Computed values

| Crystal | Case | Theory | Remark | Local cation–anion polar displacement normal to the interface at cation plane 13 [Å] | Local cation–anion polar displacement normal to the interface at cation plane 14 [Å] | Local cation–anion polar displacement normal to the interface at cation plane 15 [Å] | Local cation–anion polar displacement normal to the interface at cation plane 16 [Å] | Local cation–anion polar displacement normal to the interface at cation plane 17 [Å] |
|---|---|---|---|---|---|---|---|---|
| short-circuited SrRuO3/PbTiO3/SrRuO3 (001) capacitor with a tetragonal P4mm film and SrO-terminated electrodes | 17 cation planes thick, ending in TiO2, cubic perovskite SrRuO3 strained to fit the film, abrupt single-domain model, planes counted from the interface that the polarization points away from | r²SCAN+rVV10 | not checked against measurements | 0.17 | 0.19 | 0.17 | 0.20 | 0.13 |
| a shorted capacitor of tetragonal (P4mm) PbZr0.5Ti0.5O3 (001) between MoO2-ended SrMoO3(001) electrodes | 17 cation planes thick, ending in PbO, ordered alloy, cubic perovskite SrMoO3 strained to fit the film, abrupt single-domain model, planes counted from the interface that the polarization points away from | r²SCAN+rVV10 | not checked against measurements | 0.43 | 0.31 | 0.39 | 0.26 | 0.35 |
| short-circuited SrRuO3/BaTiO3/SrRuO3 (001) capacitor with a tetragonal P4mm film and RuO2-terminated electrodes | 17 cation planes thick, ending in BaO, cubic perovskite SrRuO3 strained to fit the film, abrupt single-domain model, with Sr in place of all the outermost cations at its top interface, polarized toward the top interface, planes counted from the interface that the polarization points away from | r²SCAN+rVV10 | not checked against measurements | 0.07 | 0.09 | 0.07 | 0.05 | 0.07 |